Computed values

Task: estimate the r2SCAN+rVV10 result for Ba1 I1 N1 Sr1 in R-3m, #166.
Answer: ⟨V_Bader⟩(Ba) 27.7 Å³, ⟨V_Bader⟩(Sr) 19.7 Å³, ⟨V_Bader⟩(N) 23.0 Å³ and ⟨V_Bader⟩(I) 44.8 Å³

Task: estimate the r2SCAN+rVV10 result for F16 Sn6 Ti1 in C2/c, #15.
Answer: ⟨V_Bader⟩(Ti) 6.5 Å³, ⟨V_Bader⟩(Sn) 22.1 Å³ and ⟨V_Bader⟩(F) 14.3 Å³